First-principles data

Calculations on (100) cleavage with Sb replacing Cu atoms at the fracture plane in cubic Cu (Fm-3m, No. 225) (3.92 Sb per nm² or 1 per 4 primitive cells of the plane, neutral cell, cut between atomic planes 1.79 Å apart) with RPBE on rescaled r2SCAN geometries (remark: not checked against measurements) yield a relaxed cleavage energy (sum over both faces) of 1.588 J/m².
Calculations on the gas-phase silylation Pt(CH3)2(cod) + SiH4 → Pt(SiH3)(CH3)(cod) + CH4 (cod: 1,5-cyclooctadiene) with PBE0-D3(BJ)//ωB97X-D3(BJ) (remark: not checked against measurements) yield a reaction enthalpy ΔH_r (298 K) of -98.5 kJ mol⁻¹.